{"formula": "Ga₁₀Zn₃Ge₃P₁₆", "sg": "P4̄3n, No. 218", "xc": "r2SCAN", "average volume per atom [A^3/atom]": 20.1}
{"formula": "Sn₁₄Ti₄RhBiO₄₀", "sg": "P1̄, No. 2", "xc": "r2SCANh", "crystal density [g cm⁻³]": 6.66}
{"formula": "Ga7TcSi8O28", "sg": "P1", "xc": "PBE0", "average volume per atom [A^3/atom]": 11.2}
{"formula": "double perovskite MnMgLa₂O₆", "case": "(112) facet", "xc": "r2SCAN+U", "surface energy γ [J m-2]": 1.38}
{"formula": "triclinic strontium pyrovanadate", "case": "(001) facet", "xc": "r2SCAN", "surface energy γ [J m-2]": 0.48}
{"formula": "Mg2SnTe3", "sg": "P63/mmc", "case": "(0001) surface", "xc": "r2SCAN+rVV10", "remark": "may be polar", "surface energy γ [J m-2]": 1.21}
{"formula": "Cd₄La₂Na₂As₂Se₃S₂", "sg": "R3m, No. 160", "xc": "r2SCAN", "net magnetic moment μ [μB per atom]": 0.00}
{"formula": "InTa4S8", "sg": "R3m", "xc": "r2SCAN", "enthalpy of formation [eV atom⁻¹]": -1.13}
{"formula": "BaVP₂O₈", "sg": "C2/m, No. 12", "xc": "r2SCAN+U", "enthalpy of formation [eV atom⁻¹]": -2.81}
{"formula": "GaMnO₃", "sg": "P1̄, No. 2", "case": "(100) facet, slab: large", "xc": "the study of adsorption in HSE06 (starting from r2SCAN's structures)", "HSE06 adsorption energy of O [eV]": 4.02}
{"formula": "Sn₂Ga₂Th₂KN₂", "sg": "R3̄m, No. 166", "xc": "r2SCAN+rVV10", "crystal density [g cm⁻³]": 6.56, "cohesive energy (E_coh) [eV atom⁻¹]": 4.87, "total density of states (TDOS) at EF [per eV per atom]": 0.266}
{"formula": "In₅Rh₆Ta", "sg": "P4/mmm, No. 123", "xc": "r2SCAN", "enthalpy of formation [eV atom⁻¹]": -0.52}
{"formula": "SnAlCuGeN₄", "sg": "I4̄, No. 82", "xc": "r2SCAN", "enthalpy of formation [eV atom⁻¹]": -0.34}
{"formula": "rock-salt YTe", "sg": "Fm-3m", "xc": "r2SCAN", "net magnetic moment μ [μB per atom]": 0.00}
{"formula": "barium metatantalate", "sg": "Fm3̄m, No. 225", "xc": "HSE06", "net magnetic moment μ [μB per atom]": 0.00}
{"formula": "MgSi₁₆O₃₂", "sg": "P2/m, No. 10", "xc": "r2SCAN", "self-trapped electron level depth [eV]": 0.81, "self-trapping energy of the electron polaron [eV]": 0.19, "depth of the self-trapped electron level on Mg [eV]": 0.81}
{"formula": "PbLaS", "sg": "P4/nmm", "xc": "r2SCAN+rVV10", "net magnetic moment μ [μB per atom]": 0.00}
{"formula": "Zn₂Be₃Ni", "sg": "R3̄m, No. 166", "xc": "r2SCAN", "average volume per atom [A^3/atom]": 10.1}
{"formula": "(C₁₆H₁₇ONTe)(C₁₆H₁₇O₂N)", "sg": "P1, No. 1", "xc": "r2SCAN+D4", "crystal density [g cm⁻³]": 1.51, "formation energy ΔEcp relative to the most competing phases [meV/atom]": 199}
{"formula": "Zn₂Be₂Ni₄Si", "sg": "I4mm, No. 107", "xc": "r2SCAN", "incompressibility [GPa]": 173}
{"formula": "arsenic(III) sulfide", "sg": "Ia3̄, No. 206", "case": "(110) facet", "xc": "r2SCAN+rVV10", "VBM depth below vacuum [eV]": 5.73}
{"formula": "InPt₂Pa", "sg": "P2₁/m, No. 11", "xc": "r2SCAN", "average volume per atom [A^3/atom]": 20.7}
{"formula": "ordered K₂Te₀.₅Se₀.₅", "sg": "P4/mmm, No. 123", "xc": "r2SCAN+rVV10, quasi-harmonic to first order", "αV/3 at 300 K (r2SCAN) [10⁻⁶/K]": 25.2, "thermodynamic Gruneisen parameter γth at T = 300 K from the r2SCAN meta-GGA": 1.24, "αV BT (300 K, r²SCAN) [MPa/K]": 1.23}
{"formula": "NbTi₃C₄", "sg": "Pm3̄m, No. 221", "xc": "r2SCAN", "incompressibility [GPa]": 278}
{"formula": "LaBa₃H₉", "sg": "P3m1, No. 156", "xc": "r2SCAN", "modulus of rigidity [GPa]": 21, "modulus of elasticity [GPa]": 52}
{"formula": "HfNa₂Cs₂O₄", "sg": "Ibam, No. 72", "xc": "r2SCAN+rVV10", "crystal density [g cm⁻³]": 5.17, "cohesive energy (E_coh) [eV atom⁻¹]": 4.72}
{"formula": "Be2SeS", "sg": "P3m1", "xc": "HSE06 with spin-orbit coupling where it matters, averaged at 300 K, over all directions", "average hole effective mass (HSE06) [m₀]": 0.54}
{"formula": "HfZnP2", "sg": "P3m1", "xc": "r2SCAN", "net magnetic moment μ [μB per atom]": 0.00}
{"formula": "CaTl₂Te₂", "sg": "R3̄m, No. 166", "case": "interstitial H (Hᵢ)", "xc": "the study of a defect (r2SCAN, against HSE06's band edges)", "E_f(defect) at EF = (EV + EC)/2 for the most favorable chemical potentials [eV]": 1.50}
{"formula": "HfCo3B2", "sg": "P6/mmm", "case": "(20-21) surface, no spin", "xc": "r2SCAN", "vacuum work function [eV]": 4.47}
{"formula": "ordered Ga₀.₈₇₅Al₀.₁₂₅Sb", "sg": "F4̄3m, No. 216", "xc": "a search for surface states (r2SCAN+rVV10)", "semilocal-DFT surface bandgap [eV]": 0.58}
{"formula": "Y₂TeO₆", "sg": "P321, No. 150", "xc": "HSE06", "calculated min. direct gap [eV]": 5.32}